First-principles data

r2SCAN+rVV10 predicts that the etch step PF3(g) → F (on 2 Mg) + PF2 (on 2 Mg and 1 O), with the surface's Mg-O parted (PF3 breaking its P-F bond) on unpassivated MgO(100) surface (1.41 nm² slab model) (remark: the saddle covers only a later part of the step; the saddle may be that of another motion) has a scissile F–P bond length in the transition structure of 3.39 Å.